Within HSE06, AsCa₄N₂PZn₂ (space group Pm, #6) is found to have a mean radius of the first coordination shell around the calcium site of 2.478 angstrom. Cd₄Hg₂S₃Se₃ (space group P3m1, #156) was studied in HSE06, where its ΔHf equals -0.57 eV per atom. Within r2SCAN, Mo₅Nb₂ (space group C2/m, #12) is found to have a mean bond length between the Nb site and its 8 nearest neighbours of 2.780 angstrom. Within PET-MAD-S 1.6 (machine-learned potential), Co₂Mo₃Ru₁₀Ta (space group I4/mmm, #139) (at 7.5 gigapascals) is found to have a volume per atom of 13.3 Å³/atom. BiGaO₄ (space group Cmmm, #65) was studied in r2SCAN, where its ΔHf equals -1.38 eV per atom. AgInSn (space group C2/m) (-2% uniaxial strain along [001]) was studied in r2SCAN+SOC, where its D(E) averaged from about 0.2 eV below to about 0.2 eV above EF equals 0.441 states/eV per atom. Sb₄V₅ (space group I4/m, #87) was studied in mBEEF, where its D(E) averaged from about 0.2 eV below to about 0.2 eV above EF equals 0.663 states/eV per atom. Within PBEsol, In3GaTe4 (space group Pmmm) (-1.6% uniaxial strain along [010]) is found to have a D(E) averaged from about 0.2 eV below to about 0.2 eV above EF of 0.433 states/eV per atom, an energy relative to the unstrained structure of 1.369 meV per atom and a uniaxial stress σ (positive in tension) of -1.177 GPa. Within rVV10, GeMn₂Rh₃ (space group P-3m1, #164) is found to have a ΔHf of -0.30 eV per atom. Within PBEsol, EuCa6 (space group R-3) is found to have a spin polarisation in the vicinity of the Fermi level of 9.68 % and a maximum site-projected spin moment of 7.122 Bohr magnetons. Within MACE-MPA-0 (machine-learned potential), Al₄Cu₂Fe (space group R-3m, #166) is found to have a volume per atom of 13.7 Å³/atom. Within vdW-DF-cx, Cu₅Ni₃ (space group P4mm, #99) (uniaxial [110] strain of +2%) is found to have a D(E) averaged from about 0.2 eV below to about 0.2 eV above EF of 0.950 states/eV per atom. ordered InSe₁.₂₅S₀.₇₅ (space group Cm, #8) (Cm ordered phase, 33% dissimilar pairs) was studied in HSE06+D3, where its density equals 5.245 g/cm^3, its ⟨dNN⟩ equals 2.478 angstrom, its a equals 22.37 angstrom, its b-axis length equals 3.839 angstrom, its c equals 7.163 angstrom and its lattice parameter β (conventional cell) equals 102.0 deg. NbRh (space group Pmma) was studied in r2SCAN+SOC, where its ΔHf equals -0.45 eV per atom. Ge₃LaPd₂RhY₂ (space group Amm2, #38) was studied in PBEsol, where its optical reflectivity at a wavelength of 589 nm equals 51.62 %, its index of refraction at 589 nm equals 3.640, its extinction coefficient at 589 nm equals 2.926, its index of refraction at 193 nm equals 1.232 and its extinction coefficient at 193 nm equals 2.297. C6H10INO2 (space group P-1) (at 4 GPa) was studied in TASK, where its calculated energy band gap equals 4.56 eV.